DFT results

DFT-PBEsol predicts that Mg3In2Pb3 (space group Immm) has a DOS near EF (about ±0.2 eV) of 0.413 states/eV per atom.